Crystal	Space group	Case	Theory	Result
In5P4As	R3m	applied [0001]–[1-100] shear of +4.5%	GFN1-xTB (tight binding)	E(ε) − E(0) 3.249 meV per atom; σ_shear 0.864 GPa
SrPbSn2O6	P4/mmm	-	PBEsol	V/N 13.5 A^3/atom